DFT results

* tetragonal NbBa$_4$As$_4$ [P4$_2$/nmc]: r²SCAN+rVV10 minimum niobium–arsenic bond distance d$_{min}$ 2.50 angstrom, minimum barium–arsenic bond distance d$_{min}$ 3.36 angstrom
* rhombohedral Ga$_3$RuY$_2$ [R$\bar{3}$m]: r²SCAN minimum ruthenium–gallium bond distance d$_{min}$ 2.68 angstrom, minimum yttrium–gallium bond distance d$_{min}$ 3.13 angstrom
* trigonal RuLiCs$_2$Br$_6$ [P$\bar{3}$m1]: r²SCAN+rVV10 minimum ruthenium–bromine bond distance d$_{min}$ 2.53 angstrom, minimum lithium–bromine bond distance d$_{min}$ 2.67 angstrom, minimum cesium–bromine bond distance d$_{min}$ 3.73 angstrom
* monoclinic HfAs$_2$O$_7$ [C2/c]: r²SCAN minimum arsenic–oxygen bond distance d$_{min}$ 1.66 angstrom, minimum hafnium–oxygen bond distance d$_{min}$ 2.05 angstrom